Simulation summary

We ran GGA-PBEsol on wurtzite-type GaN with magnesium substituted on 25% and tantalum on 12.5% of the cation sites (no applied stress, one SQS realization with cell contents Ga30Mg12Ta6N48, uniformly poled (one domain)) (remark: not checked against measurements) and found that its e33 is 1.24 C/m2, its e31 is -0.42 C/m2, its e15 is -0.26 C/m2 and its thin-film piezoelectric stress constant e31,f (clamped) is -0.92 C/m2.